Compound  Space group  System  Method  Remark  Result
the gas-phase reaction Pt(MeCp)Me3 + NH3 → Pt(MeCp)Me2(NH2) + CH4  -  -  ωB97M(2)//PBE0-D3(BJ)  not checked against measurements; the barrier from the reactants' complex may be much higher  single-step enthalpy barrier at 298 K from separated reactants 209.8 kJ/mol
H-covered Si(001)-2×1 with rebonded SB steps  -  reaction H* + H* → H2(g) (recombinative desorption) at the two atoms of the upper terrace's last dimer (Si-H and Si-H), 4.73 nm² cell  transition-state theory on HSE06-D3(BJ)//r2SCAN+rVV10  r2SCAN+rVV10 missed its lab check on barriers; a bare dimer is flat rather than buckled in some state  lg(k/s⁻¹) at 400 °C -5.4; lg(k/s⁻¹) at 600 °C -1.0; lg(k/s⁻¹) at 800 °C 1.7; lg(k/s⁻¹) at 1000 °C 3.6
gaseous RhH2Cl  -  name: chlorodihydridorhodium  ωB97M-V//ωB97X-D3(BJ)  not checked against measurements; a species has a lower, rearranged form  ionization energy without geometry relaxation 9.56 eV; EA_v 1.27 eV; adiabatic EA 2.44 eV
amorphous InGaZnO4  -  O atom (bonded to 1 In, 1 Ga and 2 Zn; 2.93 Å from the defect) at interstitial H (charge -1; as H on metal; nearest metals Ga at 1.7 Å, Zn at 1.8 Å, Ga at 2.9 Å, Zn at 2.9 Å and Ga at 3.2 Å)  r2SCAN  such values missed their lab check; a learned potential made the glass; usually not the lowest form at this charge  ¹⁷O quadrupolar coupling constant C_Q 2.98 MHz; ηQ 0.48
Ti  #194  close-packed steps (A and B in turn) on the (0001) surface, vicinal (01-19), 11.3 Å terraces, step height 1 ML, no reconstruction, avg. of 2 alternating steps  RPBE on rescaled PBEsol geometries  the same calculation in r2SCAN+rVV10 missed its lab check  step formation energy E_step per unit cell along the step 199 meV; E_step per unit length 67.1 meV/Å
rearranged OH-terminated amorphous Al2O3 with 5.4 OH/nm² replaced by Cl  -  reaction OH(surface) + 1/2 Cl2(g) → Cl(surface) + 1/2 O2(g) + 1/2 H2(g), 1.11 nm² supercell  rev-vdW-DF2//r2SCAN+rVV10  not checked against measurements; a rebuilt layer, which a real surface needn't reach; one patch of a glass that a learned potential made  mean ΔE_rxn from zero up to this coverage 1.62 eV
amorphous SiO2 (densified)  -  one Ar atom, most favorable site in one cell, center to nearest glass atom 2.99 Å before insertion, shortest contact after insertion 3.03 Å for Ar–O  r2SCAN+rVV10  not checked against measurements; the glass is a bond-switching model  E_sol (vs. free gas, < 0 if bound) -0.15 eV; zero-point energy correction to the solution energy 0.02 eV
bare Si0.5Ge0.5(100), with buckled dimers (p(2×2))  -  SiHCl3 adsorbed, 1.22 nm² cell  transition-state theory on HSE06-D3(BJ)//r2SCAN+rVV10  not checked against measurements; one random arrangement of the alloy  Arrhenius activation energy for molecular desorption (250 °C) 0.56 eV; log10(k_des/s⁻¹) for molecular desorption at 150 °C 9.2; log10(k_des/s⁻¹) for molecular desorption at 250 °C 10.5; log10(k_des/s⁻¹) for molecular desorption at 350 °C 11.4; log10(k_des/s⁻¹) for molecular desorption at 450 °C 12.0
Al(CH3CH(CH2)CH3)2I → Al(CH3CH(CH2)CH3)2 + I (all species adsorbed, Al3Ta(110), Al termination)  -  -  harmonic transition-state theory on optB88-vdW//rev-vdW-DF2  the same calculation in rev-vdW-DF2 missed its lab check on barriers; a lower path, on which other bonds change too, may exist  base-10 logarithm of the forward reaction rate constant in s⁻¹ at 200 °C 7.4; base-10 logarithm of the forward reaction rate constant in s⁻¹ at 300 °C 8.4; base-10 logarithm of the forward reaction rate constant in s⁻¹ at 400 °C 9.1; log10(k_rev/s⁻¹) at 300 °C, per site at unit coverages 7.7; log10 γ at 300 °C, γ = reaction probability per gas-surface collision 0.0
bare Ru(0001) surface  -  reaction [C4H9S]* + TiCl4 → Cl* + [C4H9S]TiCl3 at a full inhibitor layer of butanethiol (bound by BuSH → C4H9S* + ½ H2; 5.7 per nm²), 10 Pa gas pressure, 1.57 nm² cell  transition-state theory on optB88-vdW//r2SCAN+rVV10  not checked against measurements; from a constrained structure, not a true saddle; the separated products may be too high; the top may be a constrained point on the way into the layer; with estimated vibrations  log10 of net reaction events per site per second at 150 °C, disregarding competing reactions -23.3; log10 of net reaction events per site per second at 250 °C, disregarding competing reactions -18.9; log10 of net reaction events per site per second at 350 °C, disregarding competing reactions -15.9
the gas-phase dissociative ionization e⁻ + BMe2F → BMe2⁺ + F + 2 e⁻  -  -  r2SCAN-D4//ωB97X-D3(BJ)  not checked against measurements  thermochemical onset at 0 K 13.23 eV
surface reaction NH2N_ads → NHN_ads + H_ads on single-crystal Rh(111)  -  -  rev-vdW-DF2  this method missed its lab check  activation energy from the adsorbed reactant 1.23 eV